Within DFT-HSE06, khatyrkite (Al2Cu) (uniaxially strained by -0.75% along [100]) is found to have an energy relative to the unstrained cell of 0.400 meV/atom and a uniaxial stress, positive in tension of -1.176 GPa.
CrTi2SiC4 in P3m1, trigonal was studied in PBEsol+DMFT, where its largest lasting moment of a d shell in the paramagnet equals 1.605 μB and its largest instantaneous moment of a d shell equals 2.344 μB.